First-principles data

The Al-Ru pair (Al on Cu's site and Ru on Cu's site) in Cu in Fm-3m (108-site supercell, 2.52 Å apart, on lattice sites 2.53 Å apart, sharing 4 host neighbours) was studied in PBEsol on rescaled r²SCAN geometries (remark: the same calculation in r2SCAN missed its lab check on indium's pairs in Cu and Ag), where its binding energy (positive for attraction) equals 0.246 eV.
The substitutional-interstitial Cu-H pair (Cu on the Al site) in Al in No. 225 (pair at 1.80 Å in a cell of 108 lattice sites, no bridging host atoms, 3 Al in the first shell of H) was studied in DFT-r2SCAN (remark: not checked against measurements), where its binding energy (positive for attraction) equals 0.070 eV.